Simulation summary

Compound  Case  Theory  Remark  log₁₀ of the equilibrium fractional surface coverage of the undissociated molecule at 250 °C, reactions excluded
a-SiO₂ (4.1 OH/nm²)  (tert-butyl)(dimethylamino)dimethylsilane adsorbed, 1.45 nm² cell, gas at 10 Pa  transition-state theory on optB88-vdW//r2SCAN+rVV10  not checked against measurements; one patch of a glass that a learned potential made; the slab has a lower form  -3.7